Calculations on Rb₃Nb(O₂)₄ (I-42m) with r²SCAN yield an average Bader volume per Rb atom of 25.2 Å^3, an average Bader volume per Nb atom of 8.9 Å^3 and an average Bader volume per O atom of 14.5 Å^3.

Calculations on NaLiTb₂Se₄ (Imma) with r²SCAN yield an E_form of -2.0 eV atom⁻¹.